DFT results

Task: estimate the HSE06 result for a Si dangling bond (backed by two Ge and one Si) with added S near the interface of HfO2/SiO2 on Si0.75Ge0.25(001) strained to Si (0.6 Å inside Si0.75Ge0.25 from its lower (001) interface with SiO2 (interface 4)) (remark: one site in one model).
Answer: total spin magnetisation in charge state 0 1 μB, S–Si bond length, the shortest bond of the S atom, in charge state 0 2.071 Å, IAO partial charge on S (charge state 0) -0.36 e and largest atomic Hirshfeld spin population, on S, charge state 0 0.40 μB

Q: What does r2SCAN give for an O atom (bonded to 3 In and 1 Zn; 3.95 Å from the defect) at interstitial H (charge -1; as a hydroxyl; nearest metals Ga at 2.4 Å, In at 2.4 Å, Zn at 2.5 Å, Zn at 2.7 Å and In at 3.1 Å) in amorphous In-Ga-Zn-O (In:Ga:Zn = 2:2:1) (remark: not checked against measurements; a learned potential made the glass; metals trap two of the electrons, and in HSE06 such forms are almost never as stable as charge +1; includes a lasting rearrangement of the glass; without the cell's charged background, about 0.2 eV higher per unit of positive charge; with the core hole its sign may differ)?
A: The O 1s binding energy shift without final-state effects, relative to the O average in the defect-free film is -0.21 eV and the initial-state contribution to the O 1s binding energy shift, referenced to the same atom with no defect present is -0.07 eV.

Task: estimate the HSE06 result for a Cl interstitial in tetragonal perovskite BaTiO3 (remark: the perfect host is probably unstable at 0 K; the guest may have taken a host atom's site).
Answer: shortest Cl–Ti bond length, q = +1 2.37 Å and shortest Cl–Ti bond length, q = -1 2.42 Å

Q: What does HSE06 give for O on N's site next to a vacancy of B in BN (F-43m) (in its lowest form at each charge) (remark: not checked against measurements)?
A: The CTL (-1/-2) referenced to the valence band edge, cell volume changed hydrostatically by -1.5% is 2.901 eV, the CTL (-1/-2) referenced to the valence band edge, cell volume changed hydrostatically by +1.5% is 2.827 eV, the thermodynamic transition level -1/-2 above the valence band edge for +2% biaxial strain on (001), in the most stable defect orientation is 2.661 eV, the defect level E(-1/-2) − Ev in the most stable orientation, uniaxially stressed along [110] to -1% strain is 2.875 eV and the defect level E(-1/-2) − Ev in the most stable orientation, uniaxially stressed along [110] to +1% strain is 2.826 eV.